Calculated properties

Q: What does HSE06 hybrid DFT give for Ge7Se in Cmcm?
A: The net moment is 0.00 μB per atom.

Task: estimate the r2SCAN meta-GGA result for ScGeAsO6 in P312.
Answer: net moment 0.00 μB per atom

Task: estimate the r2SCAN meta-GGA result for SrRu2Rh2B4 in P-4.
Answer: net moment 0.00 μB per atom

Q: What does r2SCAN meta-GGA give for Ba2Pb in Fm-3m?
A: The net moment is 0.00 μB per atom.